Calculations on a surface N atom (bonded to H and 2 Si; 0.3 Å below the adsorbate-free surface's top heavy atom) beside reacted H2 (split into H (on N) and H (on Si)) on pristine (0001) facet of β-phase Si3N4 (coverage 0.67 per nm²) with r²SCAN ΔSCF on r²SCAN+rVV10 geometries (remark: its lab check passed, but had no case like this; the surface is metastable, as it has a lower form; other products may be lower) yield an EB(N 1s) (adsorbate-free surface E_vac = 0, calibrated to one experimental line) of 404.28 eV, a XPS chemical shift of N 1s from the substrate component of 1.64 eV, an initial-state N 1s chemical shift referenced to the substrate signal of 1.28 eV and a relaxation contribution to the N 1s chemical shift with respect to the substrate peak of 0.36 eV.